We ran PBE on Ca2Rh5B4 [Fmmm] and found that its bulk modulus is 159 GPa. When full-Heusler Co$_{2}$ScGe is calculated with r2SCAN, the bulk modulus is 146 GPa. We ran r2SCAN on IrOsY [Imma] and found that its bulk modulus is 217 GPa. When CeFeCoB6 [Imm2] is calculated with r2SCAN, the bulk modulus is 231 GPa. We ran PBE on IrTaB [Pmma] and found that its bulk modulus is 302 GPa. When TiMnO$_{4}$ [P$\bar{4}$2$_{1}$m] is calculated with r2SCAN+U, the bulk modulus is 238 GPa. When 3R-CuLaO$_{2}$ is calculated with r2SCAN+rVV10, the bulk modulus is 111 GPa. When it is measured, the bulk modulus is 154 GPa (delafossite, rhombohedral, powder, high-pressure XRD). We ran r2SCAN on gold monobromide [P4$_{2}$/ncm] and found that its bulk modulus is 11 GPa. We ran r2SCAN on α-titanium and found that its bulk modulus is 118 GPa. As measured, it has a bulk modulus of 105.1 GPa (α (hcp)). When Al$_{2}$BaAs$_{2}$O$_{7}$ [R32] is calculated with r2SCAN, the bulk modulus is 69 GPa. When MgPd2Ag [I4/mmm] is calculated with r2SCAN, the bulk modulus is 124 GPa. We ran r2SCAN on V$_{2}$TiMgN$_{4}$ [Pmma] and found that its bulk modulus is 287 GPa.